Computed values

Compound; System; Method; Remark; Vertical emission energy for radiative hole capture at charge state 0 [eV]; Vertical photoionization energy for hole emission from charge state +1 [eV]
monoclinic HfO2; native hafnium interstitial, net spin 1 μB at charge +1 and 0 μB at charge 0, in a metastable form at charge +1; HSE06; "the host also self-traps holes; such energies were too low in their lab check"; 3.88; 5.36